| Crystal | Case | Functional | Remark | Thermochemical threshold energy at 0 K [eV] |
|---|---|---|---|---|
| the gas-phase ion-pair formation e⁻ + Pd(O2CH)2 → Pd(O2CH)⁺ + O2CH⁻ + e⁻ | - | ωB97M-V//ωB97X-D3(BJ) | not checked against measurements | 8.91 |
| gas-phase ion-pair formation e⁻ + Mg(NEtMe)(OH) → Mg(NEtMe)⁺ (rearranged) + OH⁻ + e⁻ | - | CCSD(T)//ωB97X-D3(BJ) | not checked against measurements | 9.60 |
| gas-phase dissociative electron attachment e⁻ + Ni(OH)(acac) → Ni(OH)⁻ + acac | acac: acetylacetonato | PBE0-D3(BJ)//ωB97X-D3(BJ) | not checked against measurements; a ground state's spin is unsure | 3.10 |
| the gas-phase dissociative electron attachment e⁻ + GaH(OH) → Ga(OH) + H⁻ | - | CCSD(T)//ωB97X-D3(BJ) | not checked against measurements | 0.29 |
| the gas-phase dissociative ionization e⁻ + FeCp(OH) → Fe(OH) + Cp⁺ + 2 e⁻ | - | PBE0-D3(BJ)//ωB97X-D3(BJ) | not checked against measurements; a ground state's spin is unsure | 11.79 |
| reaction CClBr(g) + e⁻ → CCl⁻(g) + Br(g) | - | r²SCAN-D4//ωB97X-D3(BJ) | not checked against measurements | 1.35 |
| the gas-phase dissociative electron attachment e⁻ + CHBrI → CBrI⁻ + H | - | CCSD(T)//ωB97X-D3(BJ) | not checked against measurements | 1.67 |
| I⁻ production by DEA to gas-phase CF2I2 with CF2I as the neutral fragment | - | r²SCAN-D4//ωB97X-D3(BJ) | not checked against measurements | -1.13 |
| reaction IrOI2(g) + e⁻ → IrOI⁻(g) + I(g) | - | PBE0-D3(BJ)//ωB97X-D3(BJ) | not checked against measurements; includes a large, rough spin-orbit shift; a ground state's spin is unsure | -0.24 |
| dissociative ionization of gaseous CH2FO into CH2F + O⁺ + 2 e⁻ by electron impact | parent molecule: fluoromethoxy radical | ωB97M-V//ωB97X-D3(BJ) | not checked against measurements; unsure, as CCSD(T) disagrees | 18.22 |
| gas-phase dissociative electron attachment e⁻ + Ti(NMe2)2(OH) → Ti(NMe2)2 + OH⁻ | - | ωB97M-V//ωB97X-D3(BJ) | not checked against measurements | 3.57 |
| gas-phase dissociative electron attachment e⁻ + Me2C=CH2 → CH3C(CH)CH3⁻ + H | parent molecule: isobutene | PBE0-D3(BJ)//ωB97X-D3(BJ) | not checked against measurements | 4.06 |